When an isolated Ti adatom at the B-type step (triangular microfacet) on Ru(0001) is calculated with r2SCAN+rVV10 (remark: this method missed its lab check on barriers; the program warned about an electronic state; the slab's magnetism may be an artefact), the hopping barrier on the upper terrace is 0.386 eV, the barrier for descending the step by a hop, from its upper edge is 0.858 eV, the Ehrlich-Schwoebel barrier by a hop (descent saddle less terrace saddle) is 0.711 eV, the barrier for descending the step by exchange, from its upper edge is 0.596 eV and the Ehrlich-Schwoebel barrier by exchange (descent saddle less terrace saddle) is 0.450 eV.